At the GGA-PBEsol level, In3BP4 in Imm2, No. 44 (biaxially strained by +2.4% in the (001) plane, cell otherwise fixed) shows a density of states within about 0.2 eV of the Fermi energy of 0.077 states/eV per atom, an energy relative to the unstrained structure of 8.633 meV/atom and a mean in-plane stress (negative in compression) of 2.752 GPa.
At the WC level, palladosilicide (Pd2Si) shows a density of states within about 0.2 eV of the Fermi energy of 0.212 states/eV per atom.
At the SOGGA11 level, Ni3Ga in I4/mmm (remark: doubtful: the average over energy may be far from the value at the Fermi level itself, and can even change the other way) shows a density of states within about 0.2 eV of the Fermi energy of 1.549 states/eV per atom.
At the LDA level, NbCoNiAl in F-43m shows a density of states within about 0.2 eV of the Fermi energy of 1.111 states/eV per atom, an average band velocity magnitude at EF of 1.981 10⁵ m/s and a largest local spin magnetic moment μ_spin of 0.000 μ_B.
According to LDA, Lu2IrCo in P4/mmm, No. 123 (10 GPa) has a density of states within about 0.2 eV of the Fermi energy of 0.423 states/eV per atom, an average band velocity magnitude at EF of 3.781 10⁵ m/s and a largest local spin magnetic moment μ_spin of 0.000 μ_B.
At the r2SCAN+SOC level, V5Se2 in I4/mmm, No. 139 shows a density of states within about 0.2 eV of the Fermi energy of 0.863 states/eV per atom.
According to r²SCAN, Y2NiAl4Ge2 in I4/mmm, No. 139 (biaxially strained by -2.4% in the (110) plane) (remark: doubtful) has a density of states within about 0.2 eV of the Fermi energy of 0.328 states/eV per atom.
At the optPBE-vdW level, HfPdAg in I4mm, No. 107 (uniaxial strain ε = -0.5% along [110]) shows a density of states within about 0.2 eV of the Fermi energy of 0.397 states/eV per atom, an average band velocity magnitude at EF of 5.149 10⁵ m/s, an energy relative to the unstrained structure of 0.319 meV/atom and a σ (uniaxial, tension positive) of -1.074 GPa.
According to LDA, V3CAs in Cmcm, No. 63 has a density of states within about 0.2 eV of the Fermi energy of 0.858 states/eV per atom.
According to GGA-PBEsol, Pd5Ag in C2/m, No. 12 (biaxially strained by -1% in the (001) plane) has a density of states within about 0.2 eV of the Fermi energy of 1.663 states/eV per atom, an energy relative to the unstrained structure of 2.902 meV/atom and a mean in-plane stress (negative in compression) of -3.360 GPa.
According to GGA-PBEsol, Sc4RhCu2In in R-3m, No. 166 (+4.5% shear deformation between [0001] and [1-100]) has a density of states within about 0.2 eV of the Fermi energy of 0.666 states/eV per atom, an energy relative to the unstrained structure of 4.123 meV/atom and a shear stress component of 1.669 GPa.
According to GGA-PBEsol, CuSb in P2_1/m, No. 11 (8 GPa) has a density of states within about 0.2 eV of the Fermi energy of 0.378 states/eV per atom and an average band velocity magnitude at EF of 10.16 10⁵ m/s.